Q: What does DFT (LDA) give for rhombohedral NaGeAs (space group R3m)?
A: The E_form is -0.29 eV/atom.

Task: estimate the PET-OMAD-S+D3(BJ) (machine-learned potential) result for tetragonal NaLiCuPS4 (space group I-4) (remark: doubtful: it relaxed to a cell whose proportions differ from the given one's by over 8%).
Answer: E_form -0.82 eV/atom

Task: estimate the PBEsol+D3(BJ) result for tetragonal Au2Cu2SnBi (space group I4mm) (remark: doubtful: it includes the strain energy of another functional's geometry).
Answer: E_form -0.03 eV/atom

Task: estimate the DFT-PBEsol result for trigonal Y3HfAl8 (space group P3m1).
Answer: E_form -0.50 eV/atom